With scalar-relativistic Hartree-Fock, we obtain for an isolated system of one neutral nitrogen atom and one neutral tungsten atom (lowest-energy state found, with respect to the isolated atoms) (remark: not checked against measurements; lacks spin-orbit coupling, which matters here) an interaction energy at a separation of 0.8 Å of 138.4 eV, an interaction energy at a separation of 0.9 Å of 78.44 eV, an interaction energy at a separation of 1 Å of 44.21 eV, an interaction energy at a separation of 1.1 Å of 24.33 eV, an interaction energy at a separation of 1.2 Å of 12.62 eV and an interaction energy at a separation of 1.3 Å of 5.747 eV. Calculations on an isolated system of one neutral vanadium atom and one neutral osmium atom (lowest-energy state found, with respect to the isolated atoms) with scalar-relativistic MP2 (remark: not checked against measurements; lacks spin-orbit coupling, which matters here; far from CCSD(T), as second order isn't enough) yield an interaction energy at a separation of 1.2 Å of 35.57 eV, an interaction energy at a separation of 1.3 Å of 15.43 eV, an interaction energy at a separation of 1.4 Å of 3.241 eV, an interaction energy at a separation of 1.5 Å of -3.868 eV and an interaction energy at a separation of 1.6 Å of -5.300 eV. With scalar-relativistic ωB97M-V, we obtain for an isolated system of one neutral magnesium atom and one neutral indium atom (lowest-energy state found, with respect to the isolated atoms) (remark: not checked against measurements) an interaction energy at a separation of 1.1 Å of 67.12 eV, an interaction energy at a separation of 1.2 Å of 44.39 eV, an interaction energy at a separation of 1.3 Å of 30.22 eV, an interaction energy at a separation of 1.4 Å of 21.13 eV, an interaction energy at a separation of 1.5 Å of 15.09 eV and an interaction energy at a separation of 1.6 Å of 10.97 eV. With scalar-relativistic r2SCAN, we obtain for an isolated pair of neutral Mg and Kr atoms (lowest electronic state found, relative to the separate atoms) (remark: not checked against measurements) an interaction energy at a separation of 1.1 Å of 62.50 eV, an interaction energy at a separation of 1.2 Å of 44.68 eV, an interaction energy at a separation of 1.3 Å of 31.81 eV, an interaction energy at a separation of 1.4 Å of 22.53 eV, an interaction energy at a separation of 1.5 Å of 15.92 eV and an interaction energy at a separation of 1.6 Å of 11.28 eV. Calculations on an isolated system of one neutral krypton atom and one neutral tantalum atom (lowest-energy state found, with respect to the isolated atoms) with scalar-relativistic CCSD(T) (remark: not checked against measurements; lacks spin-orbit coupling, which matters here) yield an interaction energy at a separation of 3 Å of 0.168 eV, an interaction energy at a separation of 3.25 Å of 0.078 eV and an interaction energy at a separation of 3.5 Å of 0.025 eV. Calculations on an isolated system of one neutral neon atom and one neutral cesium atom (lowest-energy state found, with respect to the isolated atoms) with scalar-relativistic ωB97M-V (remark: not checked against measurements) yield an interaction energy at a separation of 3.25 Å of 0.037 eV. Calculations on an isolated system of one neutral silicon atom and one neutral tellurium atom (lowest-energy state found, with respect to the isolated atoms) with scalar-relativistic PBE0 (remark: not checked against measurements) yield an interaction energy at a separation of 0.6 Å of 805.7 eV, an interaction energy at a separation of 0.7 Å of 492.1 eV, an interaction energy at a separation of 0.8 Å of 300.6 eV, an interaction energy at a separation of 0.9 Å of 188.9 eV, an interaction energy at a separation of 1 Å of 123.0 eV and an interaction energy at a separation of 1.1 Å of 82.20 eV. Calculations on an isolated system of one neutral silver atom and one neutral osmium atom (lowest-energy state found, with respect to the isolated atoms) with scalar-relativistic CCSD(T) (remark: not checked against measurements; lacks spin-orbit coupling, which matters here) yield an interaction energy at a separation of 1.1 Å of 163.6 eV, an interaction energy at a separation of 1.2 Å of 104.3 eV, an interaction energy at a separation of 1.3 Å of 67.24 eV, an interaction energy at a separation of 1.4 Å of 43.40 eV, an interaction energy at a separation of 1.5 Å of 28.17 eV and an interaction energy at a separation of 1.6 Å of 18.40 eV. Calculations on an isolated pair of neutral Nb and Tl atoms (lowest electronic state found, relative to the separate atoms) with scalar-relativistic LDA (remark: not checked against measurements) yield an interaction energy at a separation of 0.8 Å of 727.1 eV, an interaction energy at a separation of 0.9 Å of 442.5 eV and an interaction energy at a separation of 1 Å of 277.2 eV. With scalar-relativistic LDA, we obtain for an isolated system of one neutral argon atom and one neutral cesium atom (lowest-energy state found, with respect to the isolated atoms) (remark: not checked against measurements) an interaction energy at a separation of 0.25 Å of 10119.4 eV, an interaction energy at a separation of 0.3 Å of 6633.5 eV, an interaction energy at a separation of 0.35 Å of 4471.6 eV, an interaction energy at a separation of 0.4 Å of 3141.5 eV, an interaction energy at a separation of 0.45 Å of 2289.6 eV and an interaction energy at a separation of 0.5 Å of 1718.8 eV. Calculations on an isolated system of one neutral gallium atom and one neutral hafnium atom (lowest-energy state found, with respect to the isolated atoms) with scalar-relativistic CCSD(T) (remark: not checked against measurements; lacks spin-orbit coupling, which matters here) yield an interaction energy at a separation of 1.6 Å of 12.19 eV, an interaction energy at a separation of 1.8 Å of 4.843 eV, an interaction energy at a separation of 2 Å of 1.214 eV, an interaction energy at a separation of 2.2 Å of -0.643 eV and an interaction energy at a separation of 2.4 Å of -1.504 eV. Calculations on an isolated system of one neutral fluorine atom and one neutral cesium atom (lowest-energy state found, with respect to the isolated atoms) with scalar-relativistic MP2 (remark: not checked against measurements) yield an interaction energy at a separation of 0.5 Å of 961.0 eV, an interaction energy at a separation of 0.6 Å of 554.7 eV, an interaction energy at a separation of 0.7 Å of 342.3 eV, an interaction energy at a separation of 0.8 Å of 213.3 eV, an interaction energy at a separation of 0.9 Å of 129.5 eV and an interaction energy at a separation of 1 Å of 77.48 eV. Calculations on an isolated system of one neutral rhodium atom and one neutral thallium atom (lowest-energy state found, with respect to the isolated atoms) with scalar-relativistic r2SCAN (remark: not checked against measurements) yield an interaction energy at a separation of 0.4 Å of 8155.2 eV, an interaction energy at a separation of 0.45 Å of 5686.9 eV, an interaction energy at a separation of 0.5 Å of 4085.4 eV, an interaction energy at a separation of 0.6 Å of 2262.8 eV, an interaction energy at a separation of 0.7 Å of 1306.5 eV and an interaction energy at a separation of 0.8 Å of 769.4 eV. With scalar-relativistic LDA, we obtain for an isolated system of one neutral fluorine atom and one neutral krypton atom (lowest-energy state found, with respect to the isolated atoms) (remark: not checked against measurements) an interaction energy at a separation of 1.6 Å of 1.892 eV, an interaction energy at a separation of 1.8 Å of -0.065 eV, an interaction energy at a separation of 2 Å of -0.763 eV, an interaction energy at a separation of 2.2 Å of -0.888 eV and an interaction energy at a separation of 2.4 Å of -0.789 eV. Calculations on an isolated system of one neutral copper atom and one neutral barium atom (lowest-energy state found, with respect to the isolated atoms) with scalar-relativistic CCSD(T) (remark: not checked against measurements) yield an interaction energy at a separation of 0.45 Å of 3202.8 eV, an interaction energy at a separation of 0.5 Å of 2291.5 eV, an interaction energy at a separation of 0.6 Å of 1266.4 eV, an interaction energy at a separation of 0.7 Å of 744.0 eV, an interaction energy at a separation of 0.8 Å of 444.2 eV and an interaction energy at a separation of 0.9 Å of 265.5 eV. Calculations on an isolated system of one neutral potassium atom and one neutral iridium atom (lowest-energy state found, with respect to the isolated atoms) with scalar-relativistic PBE0 (remark: not checked against measurements; lacks spin-orbit coupling, which matters here) yield an interaction energy at a separation of 1 Å of 139.6 eV, an interaction energy at a separation of 1.1 Å of 87.25 eV, an interaction energy at a separation of 1.2 Å of 54.84 eV, an interaction energy at a separation of 1.3 Å of 34.20 eV, an interaction energy at a separation of 1.4 Å of 20.92 eV and an interaction energy at a separation of 1.5 Å of 12.45 eV.